Computed values

LaPd8Al4 intermetallic (I4/mmm) was studied in r2SCAN, where its absorption of a small sphere in water (400 to 700 nm) equals 19 μm²/μm³ and its absorption of a small sphere in water (700 to 1350 nm) equals 5.3 μm²/μm³.
the lanthanum palladium zinc germanide La2Pd4ZnGe3 (P-4m2) was studied in r2SCAN, where its absorption of a small sphere in water (400 to 700 nm) equals 24 μm²/μm³ and its absorption of a small sphere in water (700 to 1350 nm) equals 7.0 μm²/μm³.
the titanium molybdenum nickel phosphide TiMo2NiP4 (P-3m1) was studied in r2SCAN, where its absorption of a small sphere in water (400 to 700 nm) equals 12 μm²/μm³ and its absorption of a small sphere in water (700 to 1350 nm) equals 5.0 μm²/μm³.
BaLaMg2 intermetallic (P4/mmm) was studied in r2SCAN, where its absorption of a small sphere in water (400 to 700 nm) equals 26 μm²/μm³ and its absorption of a small sphere in water (700 to 1350 nm) equals 7.4 μm²/μm³.
the calcium nickel arsenide CaNi2As2 (P4/nmm) was studied in r2SCAN, where its absorption of a small sphere in water (400 to 700 nm) equals 26 μm²/μm³ and its absorption of a small sphere in water (700 to 1350 nm) equals 6.6 μm²/μm³.
the lanthanum nickel iridium antimonide La2Ni3IrSb4 (P-4m2) was studied in r2SCAN, where its absorption of a small sphere in water (400 to 700 nm) equals 17 μm²/μm³ and its absorption of a small sphere in water (700 to 1350 nm) equals 6.5 μm²/μm³.
Within r²SCAN+rVV10, the strontium hafnium antimonide SrHfSb2 (R-3m) is found to have an absorption of a small sphere in water (400 to 700 nm) of 15 μm²/μm³ and an absorption of a small sphere in water (700 to 1350 nm) of 5.0 μm²/μm³.
Within r2SCAN, YRh2B2C (I4/mmm) is found to have an absorption of a small sphere in water (400 to 700 nm) of 16 μm²/μm³ and an absorption of a small sphere in water (700 to 1350 nm) of 6.6 μm²/μm³.
Within r2SCAN, NiCuZn2 intermetallic (P4/mmm) is found to have an absorption of a small sphere in water (400 to 700 nm) of 22 μm²/μm³ and an absorption of a small sphere in water (700 to 1350 nm) of 3.7 μm²/μm³.
Within r2SCAN, Ag5In2 intermetallic (Cccm) is found to have an absorption of a small sphere in water (400 to 700 nm) of 15 μm²/μm³ and an absorption of a small sphere in water (700 to 1350 nm) of 2.0 μm²/μm³.
Ni3Sb2Se2 (C2/m) was studied in r2SCAN, where its absorption of a small sphere in water (400 to 700 nm) equals 18 μm²/μm³ and its absorption of a small sphere in water (700 to 1350 nm) equals 4.8 μm²/μm³.
TiCoAl2 intermetallic (Cmcm) was studied in r2SCAN, where its absorption of a small sphere in water (400 to 700 nm) equals 14 μm²/μm³ and its absorption of a small sphere in water (700 to 1350 nm) equals 5.7 μm²/μm³.